First-principles data

Crystal & Case & Method & Remark & W 4f7/2 BE (vs. E$_F$, one-point calibration to experiment) [eV] & W 4f7/2 binding energy shift relative to the substrate peak [eV] \\
\hline
bare W(110) & surface W atom (bonded to 10 W, and to Mo and Cl of the adsorbate; level with the adsorbate-free surface's top heavy atom; one of 2 alike) beside the adsorbed product of the step MoCl5 → MoCl4* + Cl*, coverage 0.88 per nm² & PBEsol ΔSCF on r²SCAN+rVV10 geometries & its lab check passed, but had no case like this; the product may have lower forms & 31.19 & -0.20 \\